Computed values

* Ba₂Zn₂GaGe [Pmmn]: DFT-r2SCAN total magnetic moment per atom 0.00 μB/atom
* tetragonal potassium hexabromotellurate: r²SCAN+rVV10 total magnetic moment per atom 0.00 μB/atom
* Pb₅Ta₂O₈I₄ [P1]: DFT-r2SCAN total magnetic moment per atom 0.00 μB/atom
* LiCa₂Sb [P6₃/mmc]: DFT-PBE total magnetic moment per atom 0.00 μB/atom
* monoclinic sodium yttrium bromide: DFT-PBE total magnetic moment per atom 0.00 μB/atom
* Sr2Pb [Fm-3m]: DFT-r2SCAN total magnetic moment per atom 0.00 μB/atom
* VCu4Al [F-43m]: DFT-r2SCAN total magnetic moment per atom 0.00 μB/atom
* Pb₂MnTeO₆ [R3]: r²SCAN+U total magnetic moment per atom 0.00 μB/atom